Calculated properties

crystal  system  method  remark  result
shorted thin-film capacitor of wurtzite-structured Al0.67Sc0.33N(0001) with Ti-terminated TiN(111) as top and bottom electrodes  8 cation planes thick, ordered alloy with zigzag chains of the rarer cation, rock-salt TiN strained to fit the film, abrupt single-domain model, with Nb in place of the metal of the electrode's first plane at its top interface, polarized away from the top interface, planes counted from the interface that the polarization points away from  r2SCAN+rVV10  not checked against measurements; the electrode is strained by up to 5.6%  Bader charge averaged over the cations in cation plane 7 2.22 e; Bader charge averaged over the cations in cation plane 8 1.73 e
shorted FeCAP made of (001)-oriented Pca21 Hf0.5Zr0.5O2 and (111)-oriented, nitrogen-terminated TiN electrodes  N = 8 cation planes, ordered alloy, strained rock-salt TiN fitted to the film, atomically sharp single-domain model, polarization referenced to cubic fluorite, plane index rising from the interface P points away from  r2SCAN+rVV10  not checked against measurements; an electrode reconstructed  Bader charge averaged over the cations in cation plane 7 2.67 e; Bader charge averaged over the cations in cation plane 8 2.60 e
shorted KNbO3-based FeCAP (P4mm phase, (001) orientation) with Ir(001) electrodes  16 cation planes with NbO2 bottom and KO top terminal layers, strained fcc Ir electrodes fitted to the film, abrupt single-domain model, polarized toward the top interface after self-switching from the opposite polarity, planes numbered in the direction of P  r2SCAN+rVV10  not checked against measurements  Bader charge averaged over the cations in cation plane 7 2.85 e; Bader charge averaged over the cations in cation plane 8 0.83 e; Bader charge averaged over the cations in cation plane 9 2.85 e; Bader charge averaged over the cations in cation plane 10 0.83 e; Bader charge averaged over the cations in cation plane 11 2.85 e; Bader charge averaged over the cations in cation plane 12 0.83 e
a shorted capacitor of wurtzite Al0.75Y0.25N (0001) between N-ended HfN(111) electrodes  8 cation planes thick, ordered alloy with zigzag chains of the rarer cation, rock-salt HfN strained to fit the film, abrupt single-domain model, planes counted from the interface that the polarization points away from  r2SCAN+rVV10  not checked against measurements; an electrode reconstructed  Bader charge averaged over the cations in cation plane 7 2.28 e; Bader charge averaged over the cations in cation plane 8 2.28 e